Calculated properties

α-cristobalite SiO2(101) surface with 4.9 single silanol groups per nm², band of the rock of CH2 bonded to C and N (mixed with the rock of CH3 bonded to C; one mode per cell) at the reacting site before the step O-Hf(NEtMe)(OH)2* + H2O → O-Hf(OH)3* + HNEtMe (earlier: Hf(NEtMe)4 binds at O-H and loses NEtMe as HNEtMe, then H2O replaces the grafted group's NEtMe with OH, releasing HNEtMe (twice)), 1.6 nm² cell
functional: rev-vdW-DF2
remark: such values missed their lab check in r2SCAN+rVV10
harmonic frequency: 773 cm⁻¹

Si(001)-(2×1) surface terminated with hydrogen except at the reaction site, gain peak (mostly the symmetric Ge-H stretch of GeH3 bonded to Ge) in the infrared difference spectrum (after less before, reacting groups only, field normal to the surface, 20 cm-1 line width) of the step Ge2H6(g) → GeH3* + GeH3* (at the two atoms of one dimer (bare Si and bare Ge)), 2.4 nm² cell
functional: r2SCAN+rVV10
remark: the product may have lower forms
harmonic frequency: 2119 cm⁻¹

β-Si3N4(0001) with 6.0 NH2 and 6.0 NH per nm², band of the Si-N stretch of NH2 bonded to Si (the higher in wavenumber of 2 such; 2 modes per cell) at the reacting site after the step N-H* + Hf(NMe2)4 → N-Hf(NMe2)3* + HNMe2, 1.5 nm² cell
functional: r2SCAN+rVV10
remark: such values missed their lab check in r2SCAN+rVV10; the product may have lower forms
harmonic freq. (intensity-weighted avg.): 862 cm⁻¹
harmonic wavenumber after deuteration (H → D): 819 cm⁻¹

bare (110)-oriented Mo, band of the antisymmetric Mo-N stretch of NH bonded to three Mo (the higher in wavenumber of 2 such; one mode per cell) at the reacting site after the step NH2* → NH* + H* (earlier: NH2 is adsorbed alone), 1.1 nm² cell
functional: rev-vdW-DF2
remark: such values missed their lab check in r2SCAN+rVV10; the product may have lower forms
harmonic frequency: 409 cm⁻¹

hydroxylated m-HfO2(001) with 7.6 bridging OH/nm², band of the Hf-O stretch of OH bonded to three Hf (mixed with the symmetric Hf-O stretch of OH bonded to two Hf; the higher in wavenumber of 2 such; one mode per cell) at the reacting site before the step O-H* + O-HfCl3* → (O)2HfCl2* + HCl (earlier: HfCl4 binds at O-H and loses Cl as HCl; one surface proton had also moved), 1.1 nm² cell
functional: GGA-PBEsol
remark: such values missed their lab check in r2SCAN+rVV10; less sure, as it couples to atoms that were held
harmonic frequency: 493 cm⁻¹

Si0.5Ge0.5(100), with OH on each dimer's Si and H on its Ge, on alternate sides of the row, band of the bend of GeH bonded to Ge and two Si (2 modes per cell) at the reacting site after the step O-H* + SiMe3(NMe2) → O-SiMe3* + HNMe2, 1.2 nm² cell
functional: r2SCAN+rVV10
remark: one random arrangement of the alloy; the product may have lower forms
harmonic freq. (intensity-weighted avg.): 585 cm⁻¹
harmonic wavenumber after deuteration (H → D): 417 cm⁻¹

zinc-blende GaAs [F-43m], O on As's site next to Sn on Ga's site, charge 0, C3v symmetry, local vibrational mode: the only one, 2-fold degenerate
functional: HSE06 at r2SCAN's lattice
vibrational wavenumber in the harmonic approximation using a cell with 64 sites and a single k point: 407 cm⁻¹

Ru(0001) + 1/4 ML O (hcp hollows, 2×2), band of the rock of CH3 bonded to In (4 modes per cell) at the reacting site after the step InMe3 → InMe2* + Me*, 1.0 nm² cell
functional: rev-vdW-DF2
remark: such values missed their lab check in r2SCAN+rVV10; the product may have lower forms
harmonic freq. (intensity-weighted avg.): 748 cm⁻¹

InGaZnO4 (amorphous, surface OH: 6.9 nm⁻²), band of the symmetric N-C stretch of CH2 bonded to C and N (mixed with the C-C stretch of CH3 bonded to C; rock of CH3 bonded to C; the higher in wavenumber of 2 such; one mode per cell) at the reacting site before the step O-SiH2(NEt2)* + H2O → O-SiH2(OH)* + HNEt2 (earlier: SiH2(NEt2)2 binds at O-H and loses NEt2 as HNEt2), 1.2 nm² cell
functional: GGA-PBEsol
remark: such values missed their lab check in r2SCAN+rVV10; one small patch, and a learned potential made the glass
harmonic frequency: 1016 cm⁻¹

cubic yttrium(III) oxide, Hf at the Y position paired with N at the O position (Hf_Y–N_O), charge -1, C1 symmetry, local vibrational mode: the only one, mainly a stretch of Hf-N
functional: HSE06 at r2SCAN's lattice
remark: its lab check passed, but had no case like this
harmonic vibrational frequency: 724 cm⁻¹

GaN (gallium(III) nitride), Sn at the Ga position paired with interstitial F (Sn_Ga–F_i), charge +1, C1 symmetry, local vibrational mode: the 3rd highest of 3, mainly a stretch of Ga-F, in a phonon gap
functional: RPBE at r2SCAN's lattice
remark: its lab check passed, but had no case like this
harmonic vibrational frequency: 422 cm⁻¹

bare (111)-oriented Ir, band of the skeletal bend at N bonded to two C and two Ir (mixed with the rock of CH3 bonded to N; the highest in wavenumber of 3 such; one mode per cell) at the reacting site after the step Ti(NMe2)4 → Ti(NMe2)3* + NMe2*, 1.0 nm² cell
functional: rev-vdW-DF2
remark: such values missed their lab check in r2SCAN+rVV10; the product may have lower forms
harmonic frequency: 522 cm⁻¹